Q: What does RPBE give for the Σ9 (221) symmetric tilt boundary about [1-10] in fcc Cu, with S on a Cu site (GB coverage of one S atom per 0.39 nm², uniaxial strain along the GB normal at 0 K with no lateral strain, 80-site bicrystal supercell, shortest dimension 5.1 Å, 12 Å between GBs, zero strain at the solute-free bicrystal length, positive in tension) (remark: a rearranged structure's, as it has already given way in part)?
A: The normal stress (at 12% strain) is 5.9 GPa, the normal stress (at 15% strain) is 8.2 GPa, the normal stress (at 16.5% strain) is 9.2 GPa and the normal stress (at 18% strain) is 6.1 GPa.

Task: estimate the LDA result for monoclinic (P21/c) ZrO2 with Al on 3.12% of the cation sites and H on 1.56% of the anion sites (stress-free, one quasi-random Zr31AlO63H cell) (remark: not checked against measurements).
Answer: shortest edge of the pseudocubic cell 5.085 Å, middle edge of the pseudocubic cell 5.161 Å and longest edge of the pseudocubic cell 5.251 Å

Task: estimate the PBEsol on HSE06 geometries result for an O vacancy (charge +2; 3.5 Å into the amorphous HfO2 from the SiO2/HfO2 interface nearest the channel's upper face; nearest its centre are O at 0.3 Å, Hf at 2.1 Å and Hf at 2.2 Å) in a stack of film of HfO2 on SiO2-covered Si(001) (remark: atoms' shifts narrowly missed their lab check; one small model of the interface; atoms move off their sites; the defect has rebonded away from its first site).
Answer: initial-state O 1s binding-energy shift caused by the defect (one atom 0.3 Å from the defect's centre) 0.71 eV, initial-state Hf 4f binding-energy shift caused by the defect (one atom 2.1 Å from the defect's centre) 0.28 eV, initial-state Hf 4f binding-energy shift caused by the defect (one atom 2.2 Å from the defect's centre) 0.28 eV, initial-state Hf 4f binding-energy shift caused by the defect (one atom 2.3 Å from the defect's centre) 0.81 eV, initial-state O 1s binding-energy shift caused by the defect (one atom 2.6 Å from the defect's centre) 0.10 eV and initial-state O 1s binding-energy shift caused by the defect (one atom 2.7 Å from the defect's centre) 0.09 eV

Task: estimate the transition-state theory on RPBE with r2SCAN+rVV10's prefactor result for a single niobium atom on the (100) face of platinum (remark: the same calculation in r2SCAN+rVV10 missed its lab check on barriers; the adatom is metastable, as it's lower once it enters or rearranges the surface; the prefactor is assumed, and may be tenfold off).
Answer: rate per path of exchange with a surface atom (25 °C) 7.1e+09 s⁻¹, rate per path of exchange with a surface atom (100 °C) 2.4e+10 s⁻¹ and rate per path of exchange with a surface atom (250 °C) 1e+11 s⁻¹

Task: estimate the r2SCAN+rVV10 with HSE06 band edges result for the Ru(i) defect in stibnite Sb2S3 (space group #62) (remark: a lower state may be missing; such peaks were too low in GaN).
Answer: emission peak if radiative (hole capture at charge -2) 0.68 eV

Q: What does r2SCAN give for a Zn atom (neighbours O at 2.00, 2.01, 2.03, 2.08 and 2.31 Å; nearest metal Zn at 2.88 Å) in amorphous 1:4:1 indium-gallium-zinc oxide (pristine, quenched model 3) (remark: not checked against measurements; a learned potential made the glass)?
A: The initial-state Zn 1s binding-energy shift (relative to its element's mean in the defect-free film) is 0.04 eV.

Task: estimate the r2SCAN+rVV10 result for the band of the skeletal bend at CH bonded to two C and two Ta (mixed with the skeletal bend at Ta bonded to two C and 10 Ta; the higher in wavenumber of 2 such; one mode per cell) at the reacting site after the step RuCp2 → Ru(C5H5)* + C5H5* on clean Ta(110) surface (A_cell = 1.2 nm²) (remark: such values missed their lab check in r2SCAN+rVV10; the product may have lower forms).
Answer: harmonic wavenumber 685 cm-1 and harmonic wavenumber with D in place of H 676 cm-1

Task: estimate the r2SCAN+rVV10 result for a SnS-type single-layer PbSnSSe (top sublayer Sn + Se, bottom sublayer Pb + S) (polarization flipped uniformly across the cell, lattice held fixed, s = path length covering all atoms) (remark: not checked against measurements).
Answer: polar displacement of the metals along the armchair axis at s = 0.05 Å 0.15 Å, polar displacement of the metals along the armchair axis at s = 0.11 Å 0.11 Å, polar displacement of the metals along the armchair axis at s = 0.17 Å 0.05 Å, polar displacement of the metals along the armchair axis at s = 0.22 Å 0.01 Å and polar displacement of the metals along the armchair axis at s = 0.24 Å 0.00 Å

Q: What does rev-vdW-DF2 give for an antiparallel bilayer of Sb2Te3 in AbCaB BaCbA stacking (stacking sequence read from the bottom up, capital letters denote anions) (remark: not checked against measurements; sensitive to the choice of valence shells)?
A: The energy relative to AbCaB CbAcB stacking is 155.96 meV per unit cell and the interlayer spacing between the facing atomic planes is 3.856 Å.

Task: estimate the r2SCAN+rVV10//rev-vdW-DF2 result for H transfer to the surface (SiH2Cl2* → SiHCl2* + H*) on the Si-terminated NiSi2(111) slab with a preadsorbed Cl layer of 8.7 atoms nm⁻² (lateral cell area: 1.15 nm²) (remark: the same calculation in rev-vdW-DF2 missed its lab check on clean surfaces' barriers; the surface itself rearranges; an adsorbed state may be short-lived).
Answer: reverse activation barrier from the separately adsorbed products 1.06 eV

Task: estimate the HSE06 ΔSCF on r2SCAN+rVV10 geometries result for a C atom (in C8H25HfN4; bonded to 3 H and N; C-N 1.44 Å; one of 6 alike) of reacted Hf(NMe2)4 (turned into C8H25HfN4 (with H from the slab, on O)) on β-Si3N4(0001) surface with 6.0 OH and 6.0 NH groups per nm² (surface coverage 0.67 nm⁻²) (remark: not checked against measurements; the surface is metastable, as it has a lower form; other products may be lower).
Answer: core-level C 1s binding-energy shift (relative to C bonded to 3 H and N in gaseous Hf(NMe2)4, a mean over 8 such atoms) -0.22 eV

Q: What does r2SCAN+rVV10//rev-vdW-DF2 give for HCl dissociation (HCl* → Cl* + H*) on Al/Rh-terminated RhAl(110) carrying 6.9 preadsorbed Cl per square nanometre (lateral cell area: 1.01 nm²) (remark: not checked against measurements; an adsorbed state may be short-lived)?
A: The reaction energy (each species adsorbed separately) is -0.86 eV.

Q: What does DD-PBE0 + transition-state theory with r2SCAN prefactors give for interstitial H in amorphous Ga-Zn oxide (Ga:Zn = 1:1) (162-atom sample no. 7) (remark: a learned potential made the glass; the activation energy is too high, to judge by measurements)?
A: The log10 of the defect's diffusivity in cm²/s (charge +1, at 100 °C) is -17.5, the log10 of the defect's diffusivity in cm²/s (charge +1, at 200 °C) is -14.2, the log10 of the defect's diffusivity in cm²/s (charge +1, at 300 °C) is -12.1 and the log10 of the defect's diffusivity in cm²/s (charge +1, at 400 °C) is -10.6.

Task: estimate the r2SCAN+rVV10 result for the band of the antisymmetric deformation of CH3 bonded to C (2 modes per cell) at the reacting site before the step Et* → CH2=CH2* + H* (earlier: Et is adsorbed alone) on clean Ru(0001) surface (A_cell = 1.0 nm²) (remark: not checked against measurements).
Answer: infrared intensity (per cell, field normal to the surface) 1.7 km/mol

Task: estimate the rev-vdW-DF2 result for an ordered monolayer of the alkyne C6H10 (Ge-H* + R-C≡CH → Ge-CH=CHR*, R = butyl) on H-terminated Ge(111) (one H per surface Ge atom) (molecules packed at 3.61 per nm², 1 to a cell) (remark: this kind of calculation missed its lab check; such changes were mostly too negative).
Answer: change in work function on coating (the step in the vacuum level, with no band bending) -0.85 eV

Q: What does r2SCAN+rVV10//rev-vdW-DF2 give for adsorbed AlH(CH3)2 on iPr-dad-precovered (1.2 nm⁻²) Al/Ni-terminated NiAl(110) (1.64 nm² cell, iPr-dad: 1,4-diisopropyl-1,4-diazabutadiene) (remark: the same calculation in rev-vdW-DF2 missed its lab check on clean surfaces)?
A: The adsorption energy (negative if bound) is -2.13 eV.

Q: What does r2SCAN+rVV10 give for a single Co adatom on the Al(111) surface whose outermost layer is one-quarter Zr (remark: not checked against measurements; the adatom is metastable, as it's lower once it enters or rearranges the surface; functionals disagree on its spin; the added element's arrangement is assumed)?
A: The hopping diffusion barrier in the easiest direction is 0.292 eV.

Q: What does r2SCAN + transition-state theory give for a-In-Si-O (In:Si = 14:1) containing an H_i defect (structure 6, 152 atoms per cell) (remark: a learned potential made the glass; not checked against measurements)?
A: The ratio of the proton's diffusivity to the deuteron's (at 100 °C) is 1.5, the ratio of the proton's diffusivity to the deuteron's (at 200 °C) is 1.4, the ratio of the proton's diffusivity to the deuteron's (at 300 °C) is 1.3 and the ratio of the proton's diffusivity to the deuteron's (at 400 °C) is 1.3.

Q: What does HSE06 on r2SCAN+rVV10 geometries give for polar orthorhombic (Pca21) HfO2 with Ba on 6.25% of the cation sites and Nb on 12.5% of the cation sites (stress-free, one quasi-random Hf26Nb4Ba2O64 cell, lowest unconstrained path found for polarization reversal in 32 formula units) (remark: the saddle is unconfirmed)?
A: The calculated band gap (at the transition state) is 4.37 eV.

Q: What does LAK on r2SCAN geometries give for BP (F-43m) with Be on 1.56% of the B sites (6.7×10²⁰ cm⁻³) (periodic array of neutral dopants, at the undoped r2SCAN lattice, no spin-orbit coupling) (remark: not checked against measurements)?
A: The number of free holes per dopant is 1.

Task: estimate the r2SCAN+rVV10 result for charge-compensated Mg-doped tetragonal Hf0.25Zr0.75O2 (P42/nmc) with Mg on 6.25% of cation sites and vacancies on 3.12% of O sites (fully relaxed Zr23Hf7Mg2O62 supercell, one special quasi-random structure).
Answer: density 6.857 g/cm³ and effective polar phonon frequency 225 cm-1

Task: estimate the r2SCAN result for Zr on an interstitial site at the 90° Lomer dislocation in Si (space group #227) (Burgers vector 1/2⟨110⟩, line along ⟨110⟩, glide plane (001), core structure: 5/7 ring, one defect per 15.4 Å of line) (remark: this method missed its lab check; may be much too strong, as the cell's other dislocations add to the shear; the crystal between the cell's cores is strongly sheared).
Answer: binding energy to the dislocation (positive if they attract, Fermi level 0.21 eV above the valence band) 1.70 eV and binding energy to the dislocation (positive if they attract, Fermi level 0.54 eV above the valence band) 2.03 eV

Task: estimate the r2SCAN result for cubic (B1) Al0.67Sc0.33N with 4.17% cation-site Si and 4.17% anion-site C substitution (fully relaxed Al30Sc16Si2C2N46 supercell, one special quasi-random structure) (remark: the same calculation in r2SCAN+rVV10 missed its lab check).
Answer: energy relative to the wurtzite phase 202.1 meV per formula unit

Task: estimate the DD-PBE0 on HSE06 geometries result for the Cr(Si) defect in 3C-SiC (space group #216) (3C polytype, charge 0, spin 1, about Td symmetry, nucleus: Si with 4 C at 1.89 Å, 5.34 Å from the atom with the most spin, mean of 12 alike).
Answer: net spin on the atom (in its Voronoi cell) 0.000 electrons